First-principles data

compound; symmetry; method; net magnetic moment μ [μ_B/atom]
MnFeB; C2/m; r2SCAN; 0.0
Y2Hf5O13; P-1; PBE; 0.0